Compound	Space group	System	Theory	Density of states within about 0.4 eV of the Fermi level [states/eV per atom]
PtBi2Se	R-3m	neutral Se vacancy, periodic cell with 28 atoms	DFT (PBEsol)	0.489